Task: estimate the r2SCAN+rVV10 result for Sn₃IrF₃ [R3̄c].
Answer: ¹¹⁹Sn quadrupole splitting 5.67 mm/s